Within a search for hops corrected in HSE06 (with a learned potential, which alone relaxed some or all structures), MgZn2Cl6 (C2/c) is found to have a Mg vacancy migration barrier along the lowest-energy path (HSE06) of 0.96 eV. cubic Ag₂MgCl₄ (Fd3̄m) (ion: Mg, by: vacancy, directions: 1) was studied in a search for hops corrected in HSE06 (with a learned potential, which alone relaxed some or all structures), where its Mg vacancy migration barrier along the lowest-energy path (HSE06) equals 0.46 eV. NiAs-type MgSe (ion: Mg, by: vacancy, directions: 1) was studied in a search for hops corrected in HSE06 (with a learned potential, which alone relaxed some or all structures), where its Mg vacancy migration barrier along the lowest-energy path (HSE06) equals 0.38 eV. cubic Na₂MgCl₄ (Fd3̄m) (ion: Mg, by: vacancy, directions: 1) was studied in a search for hops corrected in HSE06 (with a learned potential, which alone relaxed some or all structures), where its Mg vacancy migration barrier along the lowest-energy path (HSE06) equals 0.48 eV.